{"formula": "O abstraction from O3* forming O2* and O* on Ir(111) functionalized with 1.9 acac per nm²", "case": "1.61 nm² cell, acac: acetylacetonate", "xc": "r2SCAN+rVV10//rev-vdW-DF2", "remark": "the same calculation in rev-vdW-DF2 missed its lab check on clean surfaces' barriers; no saddle was found on the path", "peak energy of the proposed reaction pathway with respect to the gaseous reactant [eV]": -3.25}
{"formula": "the reaction RhCl(PF3)2* → RhCl(PF3)* + PF3* on Rh(211)", "xc": "optB88-vdW//rev-vdW-DF2", "remark": "the same calculation in rev-vdW-DF2 missed its lab check; it probably has a faster way to split; no saddle, as the path falls straight to the products", "peak energy of the proposed reaction pathway with respect to the gaseous reactant [eV]": -4.01}